{"compound": "amorphous In-Ga-Zn-O (In:Ga:Zn = 5:1:6)", "system": "nearest metal to an H on metal at an O vacancy holding one H (charge -1; with two electrons trapped on metals)", "method": "HSE06 ΔSCF on r²SCAN geometries", "remark": "not checked against measurements; a learned potential made the glass; without the cell's charged background, about 0.2 eV higher per unit of positive charge; most sites may ionize in a larger cell; some sites include a lasting rearrangement of the glass; most sites are probably less stable than at charge +1", "core-level In 3d binding-energy shift (relative to its element's mean in the defect-free film, mean over 8 sites where that is In) [eV]": -0.09, "core-level In 3d binding-energy shift (relative to its element's mean in the defect-free film, lowest of 8 sites where that is In) [eV]": -0.51, "core-level In 3d binding-energy shift (relative to its element's mean in the defect-free film, highest of 8 sites where that is In) [eV]": 0.23}